We ran r2SCAN on the P atom at the [1-210]-axis symmetric tilt grain boundary on the (10-12) plane of hcp Ru (substituting for Ru 2.9 Å from the boundary plane, one solute atom per 0.69 nm²) (remark: this method missed its lab check) and found that its energy of the segregated solute minus that of the solute on a substitutional site in bulk Ru is -0.54 eV.